[ωB97M-V/SMD//B3LYP-D4 with 12 explicit outer waters and a learned potential's vibrations] aqueous conversion of [Ge(H2PO4)(OH)3(H2O)] (trigonal bipyramidal, singlet, ligand bound by 1 phosphoryl O, protonated at phosphoryl O ×2) to [Ge(H2PO4)(OH)3] (tetrahedral, singlet, ligand bound by 1 phosphoryl O, protonated at phosphoryl O ×2), balanced by liquid water; ligand, in any protonation state: phosphate (remark: not checked against measurements; unsure by about 10 kJ/mol): standard Gibbs energy difference (products − reactants) at 25 °C = 9.0 kJ/mol
[r2SCAN meta-GGA] non-crystalline In–Ga–Zn oxide with [In]:[Ga]:[Zn] = 3:1:1, O atom (bonded to 1 In, 1 Ga and 2 Zn at 1.86 to 2.13 Å), defect-free, quenched sample 4 (remark: such values missed their lab check; a learned potential made the glass): ¹⁷O quadrupolar coupling constant C_Q = -1.67 MHz, quadrupolar asymmetry parameter η_Q = 0.75
[unimolecular rate theory on CCSD(T)//PBE0-D3(BJ)] gaseous MoOI2, 10 Pa in 100 Pa of N2 (remark: the same calculation in ωB97M-V missed its lab check on main-group rates): log10 of the upper limit to the total single-step unimolecular decomposition rate in s⁻¹ at 100 °C = -28.2, log10 of the upper limit to the total single-step unimolecular decomposition rate in s⁻¹ at 200 °C = -19.7, log10 of the upper limit to the total single-step unimolecular decomposition rate in s⁻¹ at 300 °C = -14.3, log10 of the upper limit to the total single-step unimolecular decomposition rate in s⁻¹ at 400 °C = -10.5
[ωB97M-V//ωB97X-D3(BJ)] homogeneous gas reaction SiH2(CH3)2 + OH → SiH2(CH2)(CH3) + H2O (abstraction route): enthalpy change from reactants to products at 298 K = -65.2 kJ/mol, Gibbs free energy change for the reaction at 100 °C and 1 bar = -74.8 kJ/mol, Gibbs free energy change for the reaction at 200 °C and 1 bar = -77.2 kJ/mol, Gibbs free energy change for the reaction at 300 °C and 1 bar = -79.6 kJ/mol, Gibbs free energy change for the reaction at 400 °C and 1 bar = -81.9 kJ/mol
[r²SCAN + Boltzmann transport with electron-phonon scattering] CsCl-type LuHg (remark: this method missed its lab check on Hall coefficients for a constant mean free path): ordinary Hall coefficient R_0 in the weak-field limit at 295 K (negative for electron-like carriers) = 0.488 ×10⁻¹⁰ m³/C, μ_Hall (T = 295 K, e-ph scattering only) = 2.4 cm²/(V s)
[r²SCAN-D4//ωB97X-D3(BJ)] the gas-phase silylation SiH3N(CH3)2 + Si2H6 → CH3N(CH3)SiH2SiH3 + SiH4 (remark: not checked against measurements): enthalpic barrier at 298 K from infinitely separated reactants along the singlet reaction path = 199.9 kJ/mol
[r2SCAN meta-GGA] alpha-quartz silica (space group #154), (Hf_Si + V_O) complex, net spin 0 μB at charge +2 and 1 μB at charge +1, in a metastable form at charge +1 (remark: it has rearranged away from the named sites; one charge is never the lowest (negative U); an unsure charge correction): mass-weighted atomic displacement between the relaxed +2 and +1 charge states = 23.74 amu^½ Å, largest single-atom relaxation between charge states +2 and +1 = 1.69 Å
[PBE0-D3(BJ)/SMD//B3LYP-D4] OH⁻-induced splitting of MoO2(OH)-OMoO2OH (MoO3 model cluster) at its Mo–O bond under aqueous conditions, 3 further explicit waters, etchant at 1 mol/L, hydrolysis (remark: this method missed its lab check; the metal has fewer neighbors than in many solids, so may react far more easily than its film; the metal may hold too few waters; ωB97M-V's barriers on metals are below measured ones; forms with a further bridge, which can be much lower, were left out): ΔG‡ at 25 °C (maximum rise in G from the reactants or any prior minimum) = 35.7 kJ/mol, log10 of the per-bond transition state theory rate in s⁻¹ at 25 °C in 1 M etchant = 6.5
[ωB97M-V//ωB97X-D3(BJ)] the gas-phase ion-pair formation e⁻ + SiH(NMe2) → Si(NMe2)⁺ + H⁻ + e⁻ (remark: not checked against measurements): thermochemical threshold at 0 K = 8.73 eV
[PBE0-D3(BJ)/SMD//B3LYP-D4] aqueous cleavage of the Sn-O bond of Sn(OH)3-OGa(OH)2(H2O) (a cluster model of an oxide of In, Ga, Zn or Sn, such as IGZO or ITO) by HF with H3O⁺, 3 further explicit waters, etchant at 1 mol/L, its parts already together, a path on which the metal first binds the new group (remark: this method missed its lab check; in ωB97M-V/SMD it lies below a neighboring minimum, so is no barrier from that side; includes the metal's uptake of water; the metal may hold too few waters; forms with a further bridge, which can be much lower, were left out): relative Gibbs energy of TS2 (2 H transfers, 25 °C, separated reactants = 0) = -64.1 kJ/mol
[TASK] near-interfacial V_O defect with one H atom added, a-Al2O3 on a-InGa3Zn2O8, 1.2 Å into the amorphous Al2O3 from interface 1 (remark: one site in one model; one charge is only metastable; the same calculation in HSE06 missed its lab check): thermodynamic charge-state transition energy (+1/0) measured from the valence band top of amorphous InGa3Zn2O8 = 4.15 eV, thermodynamic charge-state transition energy (+1/-1) measured from the valence band top of amorphous InGa3Zn2O8 = 3.50 eV, thermodynamic charge-state transition energy (0/-1) measured from the valence band top of amorphous InGa3Zn2O8 = 2.84 eV
[CCSD(T)//ωB97X-D3(BJ)] process TaI4(g) + e⁻ → TaI3(g) + I⁺(g) + 2e⁻ (remark: not checked against measurements; includes a large, rough spin-orbit shift; a ground state's spin is unsure): thermochemical threshold at 0 K = 13.31 eV
[ωB97M-V//PBE0-D3(BJ)] the gas-phase reaction Ti(C5Me5)(OiPr)3 → Ti(C5Me5)H(OiPr)2 + Me2CO (remark: not checked against measurements): reaction enthalpy change, ΔH_rxn (298 K) = 180.5 kJ/mol, Gibbs free energy change of the reaction at 298 K and 1 bar = 123 kJ/mol, Gibbs free energy change of the reaction at 500 K and 1 bar = 82 kJ/mol, Gibbs free energy change of the reaction at 700 K and 1 bar = 41 kJ/mol
[r²SCAN + defect scattering theory] titanium disilicide (space group #63), P_i center (remark: not checked against measurements; a host atom left its site as it relaxed; another form has nearly the same energy): orientationally averaged specific residual resistivity (dilute limit) = 70.3 μΩ cm per at.%, dρ_0,a/dc (c → 0) = 42.4 μΩ cm per at.%, dilute-limit defect resistivity per at.% for current along b = 127 μΩ cm per at.%, residual resistivity increase per at.% of defects along [001], dilute limit = 41.2 μΩ cm per at.%
[PBE0-D3(BJ)//ωB97X-D3(BJ)] gas-phase reaction Ru(C2H5)Cp(CO)2 + SiH(OSiH3)3 → RuHCp(CO)2 + Si(OSiH3)3(CH2CH3), second reactant: a molecular model of a hydride; surface modeled: silica (remark: not checked against measurements; DFT didn't confirm the whole path; part of the path wasn't followed, so the barrier may be higher): enthalpy change from the separated reactants to the singlet activated complex at 298 K = 163.8 kJ/mol
[HSE06 hybrid DFT] MgO (space group Fm-3m), P on O's site, charge +1, spin 1, about D3d symmetry, nucleus: P with 6 Mg at 2.35 Å, part of the defect and with the most spin (remark: the isotropic part lacks core polarization): isotropic component of the phosphorus-31 hyperfine tensor = -4.33 MHz, b(³¹P) (A∥ = a + 2b) = -133 MHz
[vdW-DF2] trimethylindium on a clean platinum (111) surface, coverage 0.94 per nm², reacted: split into InCH3 (on Pt) and 2 × CH3 (on Pt), 2 In-C bonds opened: shortest In-Pt bond length between adsorbate and surface = 2.71 Å
[PBEsol ΔSCF on r²SCAN geometries] a-Al2O3 between two Mo(110) contacts (6.2 extra O/nm²), O atom (bonded to 3 Al at 1.74 to 1.92 Å; 3.1 Å from the defect's centre; 3.5 Å into the amorphous Al2O3 from the electrode's outer plane) at interstitial N (1.3 Å outside the electrode's outer plane) in a stack (remark: atoms' shifts narrowly missed their lab check; one small model of the interface; the stack has a lower, rebuilt form; includes a wider rearrangement of the stack; the oxide's binding energies are probably too high): E_B(O 1s) relative to E_F, calibrated to one measured peak = 531.66 eV
[DFT (PBEsol)] P42/nmc-phase Hf0.5Zr0.5O2 whose cation sites are 12.5% Ga and whose O sites are 3.12% vacant, the vacancies compensating the dopant, clamped to the polar phase's (111) plane at -2% biaxial strain, in its own lowest orientation, one quasi-random Hf14Zr14Ga4O62 cell (remark: the same calculation in r2SCAN+rVV10 missed its lab check; the tetragonal cell is distorted, and is tetragonal only on average; linear only in small fields): mean static k value at fixed strain = 26.3, out-of-plane static dielectric constant (constant strain, fourfold axis ~55° from the surface normal) = 26.5, lowest principal static dielectric constant at constant strain = 24.5, intermediate principal static κ at fixed strain = 25.6, highest principal static k value at fixed strain = 28.8
[r2SCAN meta-GGA] Ga2O3 with an amorphous structure, H atom (nearest O at 0.991 and 1.82 Å; its O has Ga at 1.87 Å (which has 4 O), Ga at 1.96 Å (5 O)) at an O vacancy holding two H (charge +1; as one H on metal and a hydroxyl; the missing O was bonded to 3 Ga; nearest metals Ga at 2.0 Å, Ga at 2.2 Å, Ga at 2.6 Å, Ga at 2.7 Å and Ga at 2.9 Å) (remark: not checked against measurements; a learned potential made the glass; this form is never the stable one in HSE06): isotropic hyperfine constant A_iso of ¹H = 22.1 MHz, ¹H HFCC (smallest-magnitude principal component) = 19.2 MHz, second-strongest principal hyperfine coupling to the hydrogen-1 nucleus = 20.1 MHz, ¹H A-tensor principal value (largest by absolute value) = 27.0 MHz
[transition-state theory on rev-vdW-DF2//r²SCAN+rVV10] a-Al2O3 with a surface OH coverage of 7.2 per nm², reaction WF6 → WF5* + F* at a full inhibitor layer of acetic acid (bound by AcOH + OH* → C2H3O2* + H2O; 5.4 per nm²), 1.11 nm² cell, gas at 10 Pa (remark: not checked against measurements; from a constrained structure, not a true saddle; one patch of a glass that a learned potential made; other bonds change too; the product can fall back, so it assumes a further step that takes 1 s; the reference layer relaxed to a lower form; the slab has a lower form; with estimated vibrations): log10 of the site-normalized net reaction rate in s⁻¹ at 250 °C, with competing channels neglected = -18.8, log10 of the site-normalized net reaction rate in s⁻¹ at 400 °C, with competing channels neglected = -17.6, log10 of the site-normalized net reaction rate in s⁻¹ at 550 °C, with competing channels neglected = -16.7
[B3LYP-D4/C-PCM with no outer waters] MoO3Cl2(H2O)²⁻ (aq), distorted octahedral, singlet: largest harmonic wavenumber = 3757 cm^-1
[transition-state theory on rev-vdW-DF2//r²SCAN+rVV10] W (110), bare, reaction Ru(tmm)(CO)3 → C7H5O3Ru* + H* (by C-H scission; Ru(tmm)(CO)3 = tricarbonyl(trimethylenemethane)ruthenium) at a full inhibitor layer of butylphosphonic acid (bound by BuPO3H2 → PC4H10O3* + ½ H2; 5.4 per nm²), less one molecule per cell,, 1.48 nm² cell, gas at 10 Pa (remark: not checked against measurements; an unconfirmed saddle; assumes that the H is carried off; the reference layer relaxed to a lower form; with estimated vibrations): log10 of the site-normalized net reaction rate in s⁻¹ at 150 °C, with competing channels neglected = -21.8, log10 of the site-normalized net reaction rate in s⁻¹ at 250 °C, with competing channels neglected = -18.3, log10 of the site-normalized net reaction rate in s⁻¹ at 350 °C, with competing channels neglected = -15.9
[r²SCAN with half a core hole] amorphous In-Ga-O with In:Ga = 3:1, O atom (of a hydroxyl; neighbours In at 2.23 Å (which has 6 O), In at 2.25 Å (6 O), In at 2.36 Å (6 O); H at 0.989 Å; 0.99 Å from the defect) at interstitial H (charge +1; as a hydroxyl; nearest metals In at 2.6 Å, In at 2.7 Å, In at 2.8 Å, In at 2.9 Å and In at 3.0 Å) (remark: such values missed their lab check; a learned potential made the glass; includes a lasting rearrangement of the glass): O K-edge onset energy relative to that of the same atom in the defect-free cell = 2.03 eV, E_centroid(with defect) − E_centroid(without defect) for the same atom's O K-edge absorption = 1.71 eV